With hybrid DFT (HSE06), we obtain for the CaF₆MgMn(101̄1) surface in P3̄1c (terminated by F (out of MgF), with F, Mn and MgF beneath, from the bulk band edges) a conduction band minimum below the vacuum level of 1.6 eV.

With hybrid DFT (HSE06), we obtain for the CaH₆IrNa(110) surface in F4̄3m (terminated by 2 H, with NaCaIrH₂ beneath, from the bulk band edges) a conduction band minimum below the vacuum level of 2.2 eV.

With hybrid DFT (HSE06), we obtain for the AgAsO₅Ti(100) surface in C2/c (O-terminated, with O and AgTiOAs beneath, from the bulk band edges) a conduction band minimum below the vacuum level of 4.3 eV.

Calculations on the Mn₂Na₁₄O₉(101̄0) surface in P3̄ (Na₂MnO₂-terminated, with NaO beneath, from the bulk band edges) with r2SCAN+U yield a conduction band minimum below the vacuum level of 1.8 eV.

With r2SCAN+U, we obtain for the ilmenite-type MnO₃Zn(0001) surface (Zn-terminated, with 3 O beneath, from the bulk band edges) a conduction band minimum below the vacuum level of 4.3 eV.

Calculations on the FeK₃O₃(001) surface in C2/m (terminated by a half layer of K, with K beneath, from the bulk band edges) with r2SCAN+U (remark: The ionisation energy lies outside the usual range, so it may be wrong) yield a conduction band minimum below the vacuum level of -1.0 eV.

Calculations on the (110) surface of Be3N2 in Ia-3 (ending in Be2N over Be2N2, from the bulk band edges) with DFT (r2SCAN) yield a conduction band minimum below the vacuum level of 1.4 eV.

Calculations on the (010) surface of RuSbAs in Pmn21 (ending in Sb over Ru, from the bulk band edges) with hybrid DFT (HSE06) yield a conduction band minimum below the vacuum level of 4.7 eV.